| Crystal | Symmetry | Method | Result |
|---|---|---|---|
| Ga2SbAs | Cm | r2SCAN | average distance from As to its 4 nearest neighbors 2.500 Å; average distance from Sb to its 4 nearest neighbors 2.617 Å |
| In5SnSbAs2Te | P1 | r2SCAN | average distance from As to its 4 nearest neighbors 2.669 Å |
| CaZrAs2O8 | C2/m | r2SCAN | average distance from As to its 4 nearest neighbors 1.696 Å |
| SrPd2As3P | Imm2, no. 44 | r2SCAN | average distance from As to its 4 nearest neighbors 2.449 Å |
| ordered Al4P2.5As0.5Bi | Pm, no. 6 | HSE06 | average distance from As to its 4 nearest neighbors 2.474 Å; average distance from Bi to its 4 nearest neighbors 2.650 Å |
| Zn3AsPO8 | P1, no. 1 | r2SCAN | average distance from As to its 4 nearest neighbors 1.703 Å |
| Ga3As2N | Cmc21 | r2SCAN | average distance from As to its 4 nearest neighbors 2.446 Å |
| Ga3Al2N3SbAs | Cm, no. 8 | r2SCAN | average distance from As to its 4 nearest neighbors 2.379 Å; average distance from Sb to its 4 nearest neighbors 2.572 Å |
| Cd2Al8Sb2AsP5Se2 | Pm | HSE06 | average distance from As to its 4 nearest neighbors 2.481 Å; average distance from P to its 4 nearest neighbors 2.413 Å |
| AlB3PSbAs2 | Cm, no. 8 | r2SCAN | average distance from As to its 4 nearest neighbors 2.218 Å; average distance from Sb to its 4 nearest neighbors 2.342 Å |
| In3Ga3P2SbAs3 | P1, no. 1 | r2SCAN | average distance from As to its 4 nearest neighbors 2.552 Å |
| In6Al2N4AsP3 | Cm, no. 8 | r2SCAN | average distance from As to its 4 nearest neighbors 2.601 Å; average distance from P to its 4 nearest neighbors 2.502 Å |
| La2Cu4As2P | C2221 | r2SCAN | average distance from As to its 4 nearest neighbors 2.434 Å |
| ordered CaLaIr4As2.5P1.5 | Imm2, no. 44 | r2SCAN | average distance from As to its 4 nearest neighbors 2.486 Å |